Computed values

crystal & system & functional & remark & Fermi level above the amorphous La$_2$O$_3$ VBM at which charge states +2 and +1 have equal formation energy [eV] & E$_C$ − E$_t$ (+2/+1, a-La$_2$O$_3$) [eV] & Fermi level above the amorphous SiO$_2$ VBM at which charge states +2 and +1 have equal formation energy [eV] & E$_C$ − E$_t$ (+2/+1, a-SiO$_2$) [eV] \\
\hline
oxygen vacancy near the a-La$_2$O$_3$/a-SiO$_2$ interface & within a-SiO$_2$, 4.6 Å beyond interface 2, first shell of 2 Si & HSE & one site in one model; one charge is only metastable; the defect moves or rebonds away from this site; includes a wider rearrangement of the stack; not converged with the cell's size; an unsure charge correction; this method missed its lab check & 6.86 & -2.14 & 9.07 & -1.60 \\